Crystal  Symmetry  System  Method  Remark  Result
ZrHf2N2  R3m  H_N (next to 3 Hf and 3 Zr), 1 in 14  DFT (PBEsol)  -  DOS within ~0.4 eV of EF 0.477 states/eV per atom
Y2CaAs2  P4/mbm  (101) face, 10.5 Å film  hybrid DFT (HSE06)  doubtful: it includes the strain energy of another functional's geometry  γ_surf 1.27 J/m2